With DD-PBE0 on HSE06 geometries, we obtain for Nb on Hf's site next to Y on Hf's site in monoclinic HfO2 (P21/c) (charge -1, spin 1/2, about C1 symmetry, nucleus: Hf with 7 O at 2.01 to 2.28 Å, 3.4 Å from the atom with the most spin) a site spin magnetisation (Voronoi-cell integration) of 0.006 electrons.
With PBEsol on HSE06 geometries, we obtain for a Sc–Si defect pair (Sc_Si–Si_C) in 4H-silicon carbide (4H polytype, charge 0, spin 1/2, on the quasi-cubic site of C and the quasi-cubic site of Si, about C3v symmetry, nucleus: Si with 4 C at 1.88 to 1.96 Å, 6.77 Å from the atom with the most spin) a site spin magnetisation (Voronoi-cell integration) of 0.007 electrons.
Calculations on a C–In defect pair (C_Si–In_Si) in Si (silicon) (charge 0, spin 1/2, about Cs symmetry, nucleus: Si with 4 Si at 2.34 to 2.36 Å, 3.77 Å from the atom with the most spin, mean of 2 alike) with r²SCAN on HSE06 geometries (remark: the cell is far too small for this state) yield a site spin magnetisation (Voronoi-cell integration) of 0.013 electrons.
With r²SCAN on HSE06 geometries, we obtain for an Al–Ta defect pair (Al_Zr–Ta_Zr) in monoclinic zirconia (charge -1, spin 1/2, about C1 symmetry, nucleus: Zr with 7 O at 2.06 to 2.34 Å, 3.24 Å from the atom with the most spin) a site spin magnetisation (Voronoi-cell integration) of 0.084 electrons.